DFT results

| compound | case | theory | remark | thermoelectric power (TEP) at 900 K with doping of 1e+18 per cubic centimetre [uV/K] | thermoelectric power (TEP) at 900 K with doping of 1e+19 per cubic centimetre [uV/K] | thermoelectric power (TEP) at 900 K with doping of 1e+20 per cubic centimetre [uV/K] |
|---|---|---|---|---|---|---|
| chalcopyrite ZnGeAs$_{2}$ | conduction electrons | r2SCAN+SOC | The undoped crystal's own electrons and holes change the coefficient by 10 μV/K or more up to 10¹⁸ per cm³ at 900 K, and the second set's often at heavier doping and lower temperature too. Those values hang on the gap, and on giving electrons and holes the same relaxation time. r2SCAN usually makes a gap too narrow. HSE06 gives these bands a gap of 0.96 eV | -364 | -288 | -198 |